Simulation summary

crystal & case & functional & remark & energy relative to the most stable structure found for this film [meV per cation] \\
\hline
freestanding (210)-oriented antipolar Pbca Hf$_{0.5}$Zr$_{0.5}$O$_{2}$ thin film with a thickness of 3 cation layers & indices based on a 10.0 × 5.2 × 5.1 Å unit cell, layered Hf/Zr ordering, bare surfaces & r²SCAN+rVV10 & not checked against measurements; it may have no barrier to the lower form; only metastable & 197 \\